Relaxed structures from a DFT study of Ni at the (11-24)[1-100] symmetric tilt grain boundary in hcp Ru

They can include metastable forms and reference structures, such as a clean host or a free molecule. Learned potentials proposed many of the starting structures, and made any amorphous part.

A bicrystal and its third vector (NiRu119), relaxed in r2SCAN:
120
Lattice="4.6836 -6.8859 0.0008 4.6836 6.8859 0 0.0021 -0.0015 25.7296" pbc="T T T"
Ru 4.288 -2.728 -0.001
Ru 2.736 0.715 0
Ru 7.42 0.713 0.001
Ru 4.291 4.156 0.001
Ru 5.079 -5.178 1.162
Ru 1.951 -1.736 1.163
Ru 6.634 -1.737 1.162
Ru 5.076 1.706 1.161
Ru 4.276 -0.719 1.781
Ru 2.752 2.724 1.782
Ru 7.435 2.723 1.784
Ru 4.277 6.167 1.779
Ru 5.044 -3.054 2.619
Ru 1.984 0.39 2.616
Ru 6.666 0.39 2.615
Ru 5.043 3.833 2.618
Ru 4.256 -5.436 3.556
Ru 2.772 -1.997 3.561
Ru 7.456 -1.993 3.559
Ru 4.257 1.446 3.561
Ru 5.075 -0.931 4.334
Ru 1.955 2.512 4.336
Ru 6.636 2.512 4.335
Ru 5.074 5.957 4.334
Ru 4.304 -3.317 5.192
Ru 2.726 0.127 5.191
Ru 7.411 0.124 5.191
Ru 4.302 3.566 5.195
Ru 5.081 -5.688 6.009
Ru 1.95 -2.244 6.009
Ru 6.63 -2.246 6.007
Ru 5.081 1.198 6.009
Ru 4.29 -1.199 6.876
Ru 2.737 2.246 6.876
Ru 7.423 2.246 6.873
Ru 4.289 5.689 6.873
Ru 5.068 -3.575 7.693
Ru 1.96 -0.127 7.694
Ru 6.65 -0.124 7.692
Ru 5.066 3.317 7.69
Ru 4.295 -5.962 8.555
Ru 2.736 -2.506 8.56
Ru 7.418 -2.518 8.555
Ru 4.297 0.923 8.556
Ru 5.122 -1.452 9.319
Ru 1.93 1.998 9.333
Ru 6.595 2.006 9.324
Ru 5.115 5.429 9.32
Ru 2.704 -0.391 10.245
Ru 4.301 3.059 10.247
Ru 4.336 -3.833 10.266
Ru 7.38 -0.368 10.264
Ru 5.105 -6.166 11.105
Ru 1.93 -2.723 11.107
Ru 6.633 -2.727 11.089
Ru 5.082 0.722 11.103
Ru 4.294 -1.699 11.702
Ni 2.72 1.726 11.668
Ru 7.417 1.749 11.712
Ru 4.286 5.177 11.702
Ru 5.111 -4.165 12.867
Ru 1.959 -0.678 12.867
Ru 6.633 -0.715 12.864
Ru 5.036 2.725 12.862
Ru 4.287 -1.709 14.018
Ru 2.723 1.741 13.974
Ru 7.418 1.743 14.018
Ru 4.295 5.176 14.02
Ru 5.096 -6.167 14.617
Ru 1.931 -2.723 14.619
Ru 6.624 -2.733 14.623
Ru 5.092 0.715 14.621
Ru 4.325 -3.831 15.472
Ru 2.698 -0.38 15.463
Ru 7.383 -0.391 15.466
Ru 4.318 3.04 15.461
Ru 5.115 -1.452 16.41
Ru 1.922 1.99 16.384
Ru 6.598 1.995 16.412
Ru 5.114 5.433 16.41
Ru 4.296 -5.96 17.182
Ru 2.733 -2.515 17.181
Ru 7.417 -2.515 17.183
Ru 4.301 0.927 17.181
Ru 5.072 -3.577 18.03
Ru 1.962 -0.129 18.033
Ru 6.646 -0.13 18.038
Ru 5.066 3.314 18.035
Ru 2.738 2.242 18.845
Ru 4.291 -1.199 18.854
Ru 7.423 2.244 18.854
Ru 4.29 5.687 18.854
Ru 5.083 -5.691 19.724
Ru 1.949 -2.248 19.724
Ru 6.633 -2.247 19.725
Ru 5.082 1.194 19.725
Ru 4.305 -3.319 20.539
Ru 2.726 0.123 20.54
Ru 7.41 0.125 20.542
Ru 4.304 3.567 20.539
Ru 5.075 -0.934 21.395
Ru 1.956 2.509 21.393
Ru 6.64 2.508 21.394
Ru 5.076 5.951 21.395
Ru 4.258 -5.442 22.169
Ru 2.774 -1.999 22.17
Ru 7.458 -2 22.17
Ru 4.257 1.445 22.17
Ru 5.046 -3.057 23.114
Ru 1.986 0.386 23.114
Ru 6.67 0.385 23.113
Ru 5.046 3.829 23.114
Ru 4.28 -0.721 23.95
Ru 2.754 2.721 23.948
Ru 7.437 2.722 23.953
Ru 4.279 6.164 23.952
Ru 5.078 -5.184 24.569
Ru 1.954 -1.741 24.568
Ru 6.637 -1.742 24.568
Ru 5.079 1.702 24.567

A bicrystal and its third vector (NiRu59), relaxed in r2SCAN:
60
Lattice="4.6836 0 -0.0028 0 6.8859 -0.0004 -0.0152 -0.0015 25.6815" pbc="T T T"
Ru 2.738 0.714 0.004
Ru 4.291 4.158 0.001
Ru 0.396 1.709 1.163
Ru 1.952 5.152 1.164
Ru 2.753 2.725 1.787
Ru 4.279 6.169 1.782
Ru 1.985 0.392 2.618
Ru 0.361 3.834 2.622
Ru 4.259 1.451 3.559
Ru 2.774 4.895 3.56
Ru 1.956 2.516 4.338
Ru 0.392 5.959 4.333
Ru 2.729 0.128 5.193
Ru 4.305 3.568 5.197
Ru 0.399 1.2 6.011
Ru 1.951 4.647 6.01
Ru 2.738 2.251 6.872
Ru 4.29 5.69 6.873
Ru 0.386 3.315 7.688
Ru 1.967 6.766 7.694
Ru 4.297 0.919 8.562
Ru 2.74 4.376 8.566
Ru 1.929 2.012 9.332
Ru 0.442 5.425 9.315
Ru 4.314 3.063 10.24
Ru 2.698 6.52 10.242
Ru 0.409 0.726 11.097
Ru 1.942 4.161 11.099
Ni 2.73 1.734 11.65
Ru 4.285 5.187 11.681
Ru 0.354 2.711 12.835
Ru 1.943 6.212 12.847
Ru 2.681 1.757 13.938
Ru 4.254 5.173 13.989
Ru 0.375 0.717 14.571
Ru 1.902 4.158 14.573
Ru 4.28 3.043 15.427
Ru 2.661 6.509 15.422
Ru 1.885 1.992 16.348
Ru 0.396 5.43 16.37
Ru 4.266 0.924 17.139
Ru 2.699 4.371 17.139
Ru 0.353 3.309 17.985
Ru 1.927 6.756 17.99
Ru 2.704 2.242 18.804
Ru 4.257 5.688 18.812
Ru 0.365 1.193 19.68
Ru 1.914 4.638 19.68
Ru 2.692 0.123 20.498
Ru 4.271 3.565 20.493
Ru 1.923 2.506 21.349
Ru 0.358 5.95 21.349
Ru 4.224 1.444 22.124
Ru 2.74 4.885 22.124
Ru 1.953 0.384 23.068
Ru 0.33 3.827 23.068
Ru 2.719 2.72 23.907
Ru 4.246 6.163 23.905
Ru 0.36 1.7 24.522
Ru 1.921 5.142 24.522
